[rev-vdW-DF2//r²SCAN+rVV10] (101) surface of α-cristobalite SiO₂ with 4.9 Q³ silanols per nm², reaction Mg-O-H* + SiMe3(NMe2) → Mg-O-SiMe3* + HNMe2 (next cycle's ligand exchange; following O-H* + MgCp2 → O-Mg(C5H5)* + CpH and then O-Mg(C5H5)* + H2O → O-Mg(OH)* + CpH; the grafted Mg is bonded to two O and one OH of the surface), 1.63 nm² cell (remark: r2SCAN+rVV10 missed its lab check on barriers; a higher saddle may lie on the way; the reference surface relaxed to a lower form; the saddle covers only part of the step; the starting fragment isn't quite the equation's): activation barrier (from the adsorbed state) = 0.62 eV, transition-state energy (relative to the separated reactants) = -0.38 eV
[DFT-r2SCAN] HfO2 (Pca21), W on Hf's site, net spin 0 μB at charge +2 and 1 μB at charge +1 (remark: such values missed their lab check): emission width at 0 K (electron capture at charge +2) = 0.49 eV, emission width at 0 K (hole capture at charge +1) = 0.50 eV
[HSE06 on r²SCAN+rVV10 geometries] antipolar Pbca-Hf₀.₅Zr₀.₅O₂ with 3.12% O-site vacancies that are not charge-compensated, clamped to the polar phase's (111) plane at +2% biaxial strain, in its own lowest orientation, one quasi-random Hf16Zr16O62 cell (remark: not checked against measurements): theoretical band gap (counting any defect levels) = 2.4 eV
[r²SCAN+rVV10] one Zn atom on free-standing monolayer 1T-PtSe2 with one Pt vacancy, at the transition state for passing through (remark: the spin state depends on the k-mesh; the highest hop lies on one face, not in the crossing): Hirshfeld moment of Zn = 0.06 μB, net spin moment = 0.0 μB
[PBEsol on HSE06 geometries] 4H-carborundum, Ti substitutional on Si complexed with a S substitutional on C, 4H polytype, charge 0, spin 1, on the quasi-cubic site of C and the quasi-cubic site of Si, about C3v symmetry, nucleus: Si with 4 C at 1.81 to 1.91 Å, 3.17 Å from the atom with the most spin, mean of 6 alike: net spin on the atom (in its Voronoi cell) = 0.019 electrons
[r²SCAN+rVV10] one V atom on a free-standing octahedral (1T) HfSe₂ monolayer missing one Se atom from its upper face (remark: this method missed its lab check): binding energy (at its deepest site, against the free atom, positive if bound) = 3.35 eV, energy relative to bulk V (at its deepest site) = 1.57 eV, energy relative to an adatom on the pristine sheet (at its deepest site) = -0.34 eV
[DFT-r2SCAN] a Si vacancy near the interface of HfO2/SiO2 on Si0.75Ge0.25(001) strained to Si, 4.5 Å into the Si0.75Ge0.25 from interface 4, the lower (001) face of Si0.75Ge0.25 against SiO2, at a site bonded to 1 Ge + 3 Si, Fermi level at the VBM of Si0.75Ge0.25, against Si (remark: one site in one model; includes a wider rearrangement of the stack; not converged with the cell's size; not checked against measurements): formation energy (charge +1) = 3.35 eV, formation energy (charge -1) = 3.28 eV, formation energy (charge -2) = 3.81 eV
[RPBE ΔSCF on r²SCAN+rVV10 geometries] Ir(111) with one fcc-bound O atom per four top-layer Ir atoms (2×2 periodicity), Si atom (bonded to F and 3 C) of intact adsorbed SiMe3F, coverage 0.98 per nm² (remark: not checked against measurements; the hole is probably overscreened in this small cell): core-level Si 2p3/2 binding-energy shift (relative to Si bonded to F and 3 C in gaseous SiMe3F, after adding the adsorbate-free surface's work function) = -0.38 eV
[DFT-r2SCAN] amorphous In-Ga mixed oxide with a molar In-to-Ga ratio of 1:2, O atom (bonded to 2 In and 1 Ga; 3.97 Å from the defect) at an O vacancy holding one H (charge -1; as H on metal; the missing O was bonded to 2 In and 2 Ga; nearest metals In at 1.8 Å, Ga at 2.0 Å, In at 2.1 Å, Ga at 2.5 Å and Ga at 3.7 Å) (remark: such values missed their lab check; a learned potential made the glass; metals trap two of the electrons, and in HSE06 such forms are almost never as stable as charge +1): quadrupole coupling C_Q of ¹⁷O = 4.31 MHz, field-gradient asymmetry η = 0.68
[DFT-r2SCAN] Si vacancy near the 4H-SiC/nitrided SiO₂ interface, polar faces, 3.2 Å into the 4H-SiC from interface 1, the Si face, (0001), of 4H-SiC against nitrided SiO2, at a site bonded to 4 C (remark: one site in one model; a metastable level in HSE06; the defect moves or rebonds away from this site; a broken-symmetry spin state; the same calculation in HSE06 missed its lab check): transition level above valence band of 4H-SiC (0/-1) = 1.26 eV
[DD-r²SCAN] β-trisilicon tetranitride (P6₃/m), N vacancy defect complexed with a Hf substitutional on Si, on the N site with 3 Si neighbours at a mean 1.74 Å, net spin 1 μB at charge -2 and 0 μB at charge -3 (remark: such values missed their lab check): vertical photoionization energy (electron release from charge -3) = 1.93 eV, vertical emission energy if radiative (hole capture at charge -3) = 5.02 eV, vertical photoionization energy (hole release from charge -2) = 6.90 eV
[rev-vdW-DF2] Si2H6 adsorbed on Si-terminated NbSi2(10-12) precovered with 13.7 Si per nm², 1.53 nm² cell (remark: this method missed its lab check on clean surfaces; an adsorbed state may be short-lived; it may split as it lands; the layer has a lower arrangement that the search missed; it binds differently on the clean surface): change in adsorption energy from the clean surface (positive if weaker) = 0.53 eV
[RPBE on rescaled r²SCAN geometries] HfB2 (P6/mmm), H trapped at a vacancy of B, H next to 1 B, including the vacancy's formation, H taken from H2 gas, removed B referred to the pure element (remark: not checked against measurements): solution energy (without zero-point energy) = 2.64 eV, solution energy (with zero-point energy from r2SCAN) = 2.69 eV
[transition-state theory on r²SCAN+rVV10] single F adatom on bare rutile TiO2(110) (remark: this method missed its lab check on barriers; it may desorb before it hops; the search for paths was incomplete; a saddle lies slightly off the traced path; may depend on the cell and k-mesh; depends on the slab's thickness): rate per path of hopping in the easiest direction (25 °C) = 1e-09 s⁻¹, rate per path of hopping in the easiest direction (100 °C) = 2.3e-05 s⁻¹, rate per path of hopping in the easiest direction (250 °C) = 2.1 s⁻¹, rate per path of hopping in the easiest direction (400 °C) = 1200 s⁻¹
[DD-RSH-CAM] lead zirconate titanate 50/50 (Pb₂ZrTiO₆) (R3m), Re substitutional on Ti (remark: a charge may not be stable): emission width at 300 K (electron capture at charge +1) = 0.68 eV
[r²SCAN+rVV10] (0001) surface of GaN with an F : top-Ga ratio of 3 : 4, etch step *GaF + *N + HF(g) + HF(g) → *GaF-F + *N-H + HF(g), where F is shared with Ga (HF splitting its H-F bond over GaF and N, with a second HF as the proton's relay), at a site where one N atom starts bonded to Ga at 1.95, Ga at 1.97, Ga at 1.98, Ga at 1.99 Å, 1.05 nm² cell (remark: not checked against measurements; other bonds change too; the polar slab has an unscreened field): reaction energy (from the separated reactants to the separated products) = -0.96 eV